Simulation summary

We ran r2SCAN on a neutral vacant lead site (Va_Pb) in lead hafnate [Ima2] (cell size N_atoms = 30) and found that its mean outward relaxation of the nearest neighbours around the defect is 0.076 Å and its maximum host-atom displacement is 0.715 Å.
We ran r2SCAN on a neutral Al vacancy in InAlPSb [Pmc21] (32-atom cell) and found that its mean outward relaxation of the nearest neighbours around the defect is -0.191 Å and its maximum host-atom displacement is 0.435 Å.
We ran MACE-MPA-0 (machine-learned potential) on a neutral vacant chlorine site (Va_Cl) (site 2 of 3) in stannous chloride [C2/m] (27-site supercell, μ_Cl at the Cl-rich limit) (remark: doubtful: it includes the strain energy of another functional's geometry) and found that its formation energy is 2.6 eV.
When a neutral C vacancy (next to 2 Hf, 3 Nb and 1 W) in HfNb4WC4 [P-1] (30-atom cell) is calculated with PBEsol, the density of electronic states g(E) within roughly 0.4 eV on either side of the Fermi level is 0.438 states/eV per atom.
When the (010) surface plane of La2PdCu [Amm2] (slab thickness = 7.9 Å) is calculated with vdW-DF-cx, the density of electronic states g(E) within roughly 0.2 eV on either side of the Fermi level is 0.917 states/eV per atom.
When Cd substituting for Al in TaIrCoAl [R3m] (1 in 8) is calculated with HSE06 (remark: doubtful: the moment doesn't fit the electron count, so bands are partly filled on this k-mesh), the calculated largest spacing between adjacent energy levels near the Fermi level is 0.777 eV, the calculated electronic gap between occupied and empty levels is 0.000 eV, the net spin magnetisation per cell is 0.750 μB and the maximum local spin moment is 1.861 μB.
We ran PET-OMAD-S (machine-learned potential) on Y2SSeH2 [P-3m1] (remark: without LO-TO splitting) and found that its highest-frequency Γ mode without LO–TO splitting is 1162 cm-1.
When a neutral Ni-on-Se antisite in NbNi2Te2Se [P-1] (36-atom cell) is calculated with BEEF-vdW, the density of electronic states g(E) within roughly 0.4 eV on either side of the Fermi level is 0.677 states/eV per atom.
When the (11-20) surface of Cd3ZnS2Te2 [P3m1] (8.5 Å film) is calculated with r2SCAN, the ionization energy is 5.8 eV.
We ran LDA on a neutral N interstitial in CsCdN3O6 [R3] (33-atom cell) and found that its calculated largest spacing between adjacent energy levels near the Fermi level is 2.025 eV and its calculated electronic gap between occupied and empty levels is 0.052 eV.
We ran r2SCAN on a substitutional lead impurity at the indium site (Pb_In) (7-fold site) in Au5In3 [Cmcm] (1/12 substitution) and found that its density of electronic states g(E) within roughly 0.4 eV on either side of the Fermi level is 0.298 states/eV per atom.
When the (111) surface of Ca2RuH6 [Fm-3m] (16.4 Å film) is calculated with LDA, the ionization energy is 4.2 eV.